Computed values

Q: What does HSE06 on r2SCAN geometries give for an H atom (of a hydroxyl; nearest O at 0.969 and 2.18 Å; its O has Ga at 1.95 Å (which has 4 O), In at 2.24 Å (6 O), In at 2.57 Å (5 O)) at interstitial H (charge +1; as a hydroxyl; nearest metals Ga at 2.5 Å, In at 2.6 Å, In at 2.8 Å, Zn at 2.8 Å and Ga at 2.8 Å) in a-InGaZnO4 (remark: such values missed their lab check, which had only other elements; a learned potential made the glass)?
A: The ²H quadrupolar coupling constant (C_Q) is 0.291 MHz and the quadrupolar asymmetry is 0.03.